Simulation summary

## interstitial-type O defect near the boundary of non-crystalline HfO2 on non-crystalline In3GaZn2O8, located 0.3 Å from interface 2 within a-In3GaZn2O8, at q = 0 bonded to 1 Hf + 1 In + 1 O, at q = -2 bonded to 2 Hf + 1 In
TASK results
remark: one site in one model; a metastable level in HSE06; the glass itself may hold the carrier; not converged with the cell's size; its depth differs with its charge; the same calculation in HSE06 missed its lab check
(0/-1) charge transition level above the VBM of amorphous In3GaZn2O8: 1.92 eV
(-1/-2) charge transition level above the VBM of amorphous In3GaZn2O8: 0.58 eV